Computed values

Compound	Space group	System	Method	Remark	Result
Σ9(221)[1-10] STGB in CsCl-type NiAl with Cu substituted for Al	-	solute coverage 1.35 atoms/nm²	PBEsol + Landauer transport	the same calculation in r2SCAN missed its lab check on pure metals' clean boundaries; a lower structure may exist; may not be converged	solute-induced increase in specific grain boundary resistance 0 fΩ m²; area-normalized resistance 1.06 fΩ m²; average probability of electron reflection 53.1 %; Landauer conductance per unit cross-sectional area 0.4993 ×10¹⁵ S/m²
(110) face of rutile TiO2 without adsorbates	-	reaction Ti* + Hhfac(g) → Ti(hfac)* + H* (on O) at a top Ti atom (originally bonded to 5 O), surface area of 1.15 nm² per cell	RPBE//r2SCAN+rVV10	not checked against measurements; sensitive to the slab's thickness	reaction energy ΔE for taking up the ligand -0.10 eV
melt-quenched amorphous InGaZnO4 (quench rate 270 K/ps)	-	O atom (bonded to 2 In and 1 Ga; 1.85 Å from the defect) at an O vacancy holding two H (charge +2; as one H on metal and a hydroxyl; the missing O was bonded to 2 Ga and 1 Zn; nearest metals Ga at 1.8 Å, Zn at 1.9 Å, Ga at 2.4 Å, In at 2.8 Å and Zn at 3.6 Å)	r²SCAN	such values missed their lab check; a learned potential made the glass; includes a lasting rearrangement of the glass; the sign means little, as η is near 1	¹⁷O quadrupole coupling C_Q (eQV_zz/h) 2.45 MHz; quadrupolar asymmetry 0.98
CH3C(N)NCHO adsorbate on Cu(111)	-	-	rev-vdW-DF2	-	q_ads (Bader) -1.04 e; adsorption-induced work function change at a coverage of one adsorbate per 0.9 nm² -0.88 eV; top harmonic vibrational frequency of the adsorbed species 3059 1/cm
NH2/NH-terminated amorphous Si3N4 (4.3 NH2/nm², 4.3 NH/nm²)	-	butanethiol adsorbed, A = 1.16 nm² per cell	optB88-vdW//r2SCAN+rVV10	not checked against measurements; one patch of a glass that a learned potential made; the slab has a lower form	energy change on adsorption of the intact molecule (negative if bound) -0.87 eV
TaN	P-62m	interstitial O, most stable site, O next to 4 Ta and 6 N, O taken from H2O with release of H2	RPBE on rescaled r2SCAN geometries	not checked against measurements	E_sol (no ZPE) 0.71 eV; heat of solution with the ZPE correction calculated in r2SCAN 0.54 eV
an antiparallel bilayer of HfS2 midway between AbC AcB and AbC BaC stacking	-	under a vertical pressure of 1 GPa, sites lettered from the bottom, anions in capitals	rev-vdW-DF2	not checked against measurements; sensitive to the choice of valence shells	H − H(AbC AcB) 17.25 meV per unit cell; interlayer gap Δz between the interfacial atomic planes 2.971 Å
[RuO(H2O)5]²⁺ + NH3 ⇌ [RuO(NH3)(H2O)4]²⁺ + H2O in water	-	-	PBE0-D3(BJ)/SMD//B3LYP-D4 with no outer waters	not checked against measurements, and ωB97M-V/SMD's mean absolute error on binding constants is 8.1 log units	logarithmic equilibrium constant log K at 25 °C 13.5
dihafnium silicide	I4/mcm	(110) surface orientation, [001] transport direction, no grain boundaries, purely diffuse surface scattering	r2SCAN + a Boltzmann size-effect model	not checked against measurements; its bulk resistivity comes from a calculation that missed its lab check	ρ(295 K) of a square wire, w = h = 5 nm 27.0 μΩ-cm; ρ(295 K) of a square wire, w = h = 10 nm 20.1 μΩ-cm; ρ(295 K) of a square wire, w = h = 20 nm 16.6 μΩ-cm
amorphous In-Zn mixed oxide with a molar In-to-Zn ratio of 1:5	-	O atom (bonded to 1 In and 3 Zn; 3.41 Å from the defect) at interstitial H (charge +1; as a hydroxyl; nearest metals Zn at 2.5 Å, Zn at 2.5 Å, Zn at 2.5 Å, Zn at 2.6 Å and Zn at 2.7 Å)	r²SCAN	such values missed their lab check; a learned potential made the glass	¹⁷O quadrupole coupling C_Q (eQV_zz/h) -2.48 MHz; quadrupolar asymmetry 0.24
the aqueous reaction HF + GeH(SiH3)3 → GeHF(SiH3)2 + SiH4	-	undissociated molecules at 1 mol/L in pure water, no explicit solvent	DLPNO-CCSD(T)/CBS//B3LYP-D4 plus ωB97M-V/SMD solvation	checked against only a few measurements; the continuum hydrates HF too weakly	Gibbs free energy of reaction at 25 °C -12.6 kJ/mol
surface reaction SiClF* → SiCl* + F* on the Ni-terminated δ-Ni2Si(100) surface (axes b < a < c)	-	-	optB88-vdW//rev-vdW-DF2	the same calculation in rev-vdW-DF2 missed its lab check	E_a from the adsorbed reactant 1.00 eV